First-principles data

Task: estimate the r2SCAN meta-GGA result for BaHBr₂ (#10).
Answer: Hill-averaged shear modulus GH 9.99 GPa, polycrystalline Young's modulus (Hill) 26.69 GPa, Poisson's ratio (Voigt–Reuss–Hill average) 0.336, polycrystalline longitudinal sound velocity 3.086 km/s, vt (polycrystal) 1.532 km/s and Debye temperature from elastic constants 166.4 K

Task: estimate the SevenNet-0 (machine-learned potential) result for GaCoRhNb (#119) (remark: doubtful: it relaxed to a cell whose proportions differ from the given one's by over 8%).
Answer: Hill-averaged shear modulus GH 26.99 GPa, polycrystalline Young's modulus (Hill) 77.15 GPa, elastic constant C11 210.7 GPa, elastic constant C12 143.5 GPa, elastic constant C13 178.7 GPa and elastic constant C33 243.5 GPa